Calculated properties

With LAK + Landauer transport, we obtain for the fcc iridium (111) junction with a 7-atomic-plane Ta-terminated rock-salt TaN(111) liner (bottom-to-top order, 4:3:4 commensurate interface supercell (surface cells per layer), max. strain 0.7%, layer-to-layer twist of close-packed rows 30°, then 30°, top electrode twinned with respect to the bottom one) (remark: the same calculation in r2SCAN missed its lab check on sharp joins of pure metals; an idealized interface) a RA product of 1.31 fΩ m², a mean electron reflectivity of 70.8 % and a Landauer conductance per unit area of 0.5414 ×10¹⁵ S/m². Calculations on the gas-phase dissociative electron attachment e⁻ + Ru(EtCp)Et(CO)2 → Ru(EtCp)Et(CO)⁻ (rearranged) + CO with PBE0-D3(BJ)//ωB97X-D3(BJ) (remark: not checked against measurements) yield a thermodynamic threshold energy at 0 K of 0.98 eV. Calculations on a self-supporting film (orientation (0001), thickness 3.02 nm) of hexagonal osmium [P6₃/mmc, hexagonal] (14-atomic-layer-thick film) with RPBE on rescaled r²SCAN geometries yield a density of states at the Fermi level of 0.666 states/(eV atom). Calculations on the gas-phase dissociative ionization e⁻ + PdMe2 → PdMe⁺ + CH3 + 2 e⁻ with PBE0-D3(BJ)//ωB97X-D3(BJ) (remark: not checked against measurements) yield a thermodynamic threshold energy at 0 K of 10.08 eV. Calculations on gaseous IrI4 (name: iridium tetraiodide) with B2GP-PLYP-D3(BJ)//ωB97X-D3(BJ) (remark: not checked against measurements) yield a vertical IE of 7.85 eV and an adiabatic ionisation energy of 7.78 eV. With LDA on r²SCAN+rVV10 geometries, we obtain for a free-standing (011) film of 8 cation layers cut from polar orthorhombic (Pca21) ZrO2 (polar axis c, with 1 × (O replaced by N on the positive face and H⁺ added on the negative face) per 38 Å² cell) (remark: not checked against measurements; rough, as the bare film leaves this phase) a reaction energy ΔE_r of the bare film with NH₃, releasing H₂O, per pair of charges placed on the faces (negative if exothermic) of 2.092 eV. With r²SCAN+rVV10, we obtain for the reaction Ga (adatom) + In (top layer) → Ga (top layer) + In (adatom) (incorporation of an adatom) on clean InN (112̄0) (1.40 nm² surface cell) (remark: includes a rearrangement of the surface) an average Ga–substrate bond length for Ga incorporated in the top layer of 1.87 Å. Calculations on an isolated neutral Br–Zr atom pair (for the lowest-energy unrestricted determinant found) with scalar-relativistic MP2 (remark: less sure, as one determinant describes the pair poorly; unlike r2SCAN's) yield a 2M_S at R = 2.2 Å of 3.